Simulation summary

| crystal | theory | remark | result |
|---|---|---|---|
| scission of surface-bound CHNH$_2$ into surface-bound NH$_2$ and CH on Ru(10$\bar{1}$5) | harmonic transition-state theory on rev-vdW-DF2 | this method missed its lab check on barriers | log10 k$_{fwd}$ (s⁻¹) at 200 °C 4.2; log10 k$_{fwd}$ (s⁻¹) at 300 °C 5.9; log10 k$_{fwd}$ (s⁻¹) at 400 °C 7.1; log10 k$_b$ (s⁻¹ per site, unit coverages) at 300 °C -5.7 |
| the reaction AlH2I* → AlHI* + H* on Al-terminated Al3Ta(110) | harmonic transition-state theory on optB88-vdW//rev-vdW-DF2 | the same calculation in rev-vdW-DF2 missed its lab check on barriers | log10 k$_{fwd}$ (s⁻¹) at 200 °C 6.0; log10 k$_{fwd}$ (s⁻¹) at 300 °C 7.4; log10 k$_{fwd}$ (s⁻¹) at 400 °C 8.4; base-10 logarithm of the reactive sticking coefficient at 300 °C 0.0 |
| the reaction Zn(N(CH3)2)(C2H5)* → Zn(N(CH3)2)* + C2H5* on Mo(110) | harmonic transition-state theory on r2SCAN+rVV10//rev-vdW-DF2 | the same calculation in rev-vdW-DF2 missed its lab check on barriers | log10 k$_{fwd}$ (s⁻¹) at 200 °C 9.6; log10 k$_{fwd}$ (s⁻¹) at 300 °C 9.9; log10 k$_{fwd}$ (s⁻¹) at 400 °C 10.1; log10 k$_b$ (s⁻¹ per site, unit coverages) at 300 °C 4.7; base-10 logarithm of the reactive sticking coefficient at 300 °C 0.0 |
| dissociation of adsorbed SiCl$_3$CH$_3$ into adsorbed CH$_3$ and SiCl$_3$ on the Si-terminated (112) surface of tetragonal MoSi$_2$ | harmonic transition-state theory on optB88-vdW//rev-vdW-DF2 | the same calculation in rev-vdW-DF2 missed its lab check on barriers; a lower path, on which other bonds change too, may exist | log10 k$_{fwd}$ (s⁻¹) at 200 °C -5.9; log10 k$_{fwd}$ (s⁻¹) at 300 °C -2.8; log10 k$_{fwd}$ (s⁻¹) at 400 °C -0.6; log10 k$_b$ (s⁻¹ per site, unit coverages) at 300 °C -11.9; base-10 logarithm of the reactive sticking coefficient at 300 °C -14.5 |